formula; symmetry; functional; result
Fe2V2O7; C2/m; r²SCAN+U; "field gradient Vzz (Fe) 18.4 ×10²¹ V/m²; field gradient's asymmetry (Fe) 0.24; field gradient Vzz (V) 6.91 ×10²¹ V/m²; field gradient's asymmetry (V) 0.26; quadrupole coupling size (V) 8.69 MHz; highest NQR line (V) 1.85 MHz"
triclinic tribarium tungstate (Ba3WO6); P-1; r2SCAN meta-GGA; "shear modulus 27.1 GPa; Young's modulus 73.4 GPa; Poisson ratio 0.35; density 6.61 g/cm³; hydrostatic bulk modulus 81.6 GPa; universal anisotropy index 2.3"
Y4GaCTe; Cmcm; r2SCAN meta-GGA; states at Fermi level with spin-orbit coupling 0.56 per eV per atom
rhombohedral Sc4CoNi2Zn; R-3m; r2SCAN meta-GGA; "plasma frequency 2.61 eV; rms Fermi velocity 2.78 ×10⁵ m/s; resistivity times mean free path 21.2 ×10⁻¹⁶ Ω m²; lowest plasma frequency 2.00 eV; highest plasma frequency 2.87 eV; resistivity times mean free path along best axis 17.5 ×10⁻¹⁶ Ω m²"
rhombohedral Ra2TeS; R-3m; r²SCAN+rVV10 shifted to the HSE06 gap; "onset of direct absorption at 1 per μm 2.83 eV; calculated onset above band gap 0.24 eV; onset of direct absorption at 10 per μm 3.21 eV; direct absorption at 589 nm 0.00 per μm; efficiency of an ideal solar cell 0.5 μm thick by direct absorption 5.9 %"
tetragonal TaPd2Pt; I4/mmm; r2SCAN meta-GGA; "mean Bader basin volume (Ta) 12.6 Å³; mean Bader basin volume (Pd) 15.3 Å³; mean Bader basin volume (Pt) 18.1 Å³"
monoclinic Ca3Ru2Ge4; C2/m; r2SCAN meta-GGA; resistivity times mean free path along worst axis 54.1 ×10⁻¹⁶ Ω m²
tetragonal HfFeCoB2; I-4m2; r2SCAN meta-GGA; "mean Bader basin volume (Hf) 11.5 Å³; mean Bader basin volume (Fe) 10.1 Å³; mean Bader basin volume (Co) 10.8 Å³; mean Bader basin volume (B) 9.6 Å³"
rhombohedral YTa6Cl18; R-3; r²SCAN+rVV10; "mean Bader charge (Y) 2.19 e; mean Bader charge (Ta) 1.51 e; mean Bader charge (Cl) -0.62 e"
tetragonal Sr2Au4ZnGa3; P-4m2; r2SCAN meta-GGA; states at the Fermi level 0.49 per eV per atom
trigonal Rb3Ca2PbF9; P-3m1; HSE06 hybrid DFT; calculated band gap 6.40 eV
monoclinic Gd3YAl4O12; Pm; r2SCAN meta-GGA; "electrons per atom (filled shells, Gd 5d) 1.2; band centre from the valence band top (filled shells, Gd 5d) -2.58 eV; electrons per atom (filled shells, Gd 4f) 7.1; band centre from the valence band top (filled shells, Gd 4f) -2.17 eV; electrons per atom (filled shells, Y 4d) 1.2; band centre from the valence band top (filled shells, Y 4d) -2.54 eV"
rhombohedral Sr2Pt3Cu; R-3m; r2SCAN meta-GGA; "nearest neighbours (Pt–Cu) 2.69 Å; nearest neighbours (Sr–Pt) 3.14 Å"
rhombohedral Na2HgGeBr6; R3; HSE06 hybrid DFT; "calculated least direct gap 3.04 eV; calculated band gap with spin-orbit coupling 2.95 eV; calculated least direct gap with spin-orbit coupling 3.02 eV"
hexagonal Ba3V2Se3S4; P63; r²SCAN+rVV10; "mean Bader charge (Ba) 1.49 e; mean Bader charge (V) 1.50 e; mean Bader charge (Se) -0.92 e; mean Bader charge (S) -1.18 e"
tetragonal YBiCu2O2Se2; P4mm; r²SCAN shifted to the HSE06 gap; "refractive index at 589 nm (across c) 3.26; refractive index at 589 nm (along c) 3.29"
orthorhombic FeCo3; Immm; r2SCAN meta-GGA; "plasma frequency 7.43 eV; rms Fermi velocity 5.81 ×10⁵ m/s; resistivity times mean free path 6.65 ×10⁻¹⁶ Ω m²; lowest plasma frequency 7.03 eV; highest plasma frequency 7.65 eV; resistivity times mean free path along best axis 5.88 ×10⁻¹⁶ Ω m²"
tetragonal Ti2NiIr2CuAl2; P-4m2; r2SCAN meta-GGA; "electrons per atom (filled shells, Ti 3d) 2.9; band centre from the Fermi level (filled shells, Ti 3d) -2.70 eV; electrons per atom (filled shells, Ni 3d) 8.8; band centre from the Fermi level (filled shells, Ni 3d) -2.65 eV; electrons per atom (filled shells, Ir 5d) 8.1; band centre from the Fermi level (filled shells, Ir 5d) -3.59 eV"
Ba2Zn5Ga3; P-4m2; r2SCAN meta-GGA; "nearest neighbours (Zn–Zn) 2.59 Å; nearest neighbours (Ga–Ga) 2.67 Å; nearest neighbours (Zn–Ga) 2.67 Å; nearest neighbours (Ba–Ga) 3.43 Å"
orthorhombic Sc6Rh5Ag; Immm; r2SCAN meta-GGA; "states at the Fermi level per eV per atom of its element (Sc 3d) 0.41; states at the Fermi level per eV per atom of its element (Rh 4d) 0.35; states at the Fermi level per eV per atom of its element (Ag 4d) 0.11"
NpIClF; R3m; r²SCAN+rVV10; formation energy -2.73 eV per atom
orthorhombic CuHgSBr; Pbam; r²SCAN shifted to the HSE06 gap; "calculated onset above band gap 0.25 eV; onset of direct absorption at 10 per μm 2.82 eV; direct absorption at 589 nm 2.6 per μm; efficiency of an ideal solar cell 0.5 μm thick by direct absorption 23.4 %"
monoclinic TaOBr2; C2/m; r²SCAN+rVV10; "electron mass within layers 0.63 m_e; electron density of states mass 1.3 m_e; effective density of conduction states at 300 K 3.7e+19 per cm³; distance to the next conduction band 0.42 eV; hole mass 5.8 m_e; hole mass within layers 6.5 m_e"
YNiAl4; Pmma; r2SCAN meta-GGA; "mean Bader charge (Y) 1.45 e; mean Bader charge (Ni) -3.93 e; mean Bader charge (Al) 0.62 e"
trigonal BaNi(PO4)2; P-3; r²SCAN+U; "electron mass (in the ab plane) 13 m_e; electron mass (along c) 20 m_e"
monoclinic K2CoPt2O6; C2/m; r²SCAN+U; magnetic moment 0.27 μB per atom
monoclinic Cu3Au2Zn2; C2/m; r2SCAN meta-GGA; "mean Bader charge (Cu) 0.08 e; mean Bader charge (Au) -0.46 e; mean Bader charge (Zn) 0.34 e"
Ir2AgB2; I4/mmm; r2SCAN meta-GGA; "interband ε2 (3 eV) 15; interband ε2 (5 eV) 8.0"
C17H19NO3; P21; r²SCAN+rVV10; hole mass (along b) 6.3 m_e
orthorhombic Cs2NaPbP2; Ibam; r²SCAN+rVV10; volume 32.5 Å³ per atom
BaCu3Ge2; C2/m; r2SCAN meta-GGA; "electrons per atom (filled shells, Ba 5p) 6.0; band centre from the Fermi level (filled shells, Ba 5p) -13.53 eV; electrons per atom (filled shells, Cu 3d) 9.7; band centre from the Fermi level (filled shells, Cu 3d) -3.21 eV; electrons per atom (filled shells, Ge 4s) 1.6; band centre from the Fermi level (filled shells, Ge 4s) -8.53 eV"
tetragonal Sr2PdPt4Sn3; P-4m2; r2SCAN meta-GGA; "width of hyperbolic range 0.00 eV; mean interband ε2 from 800 to 2500 nm 30"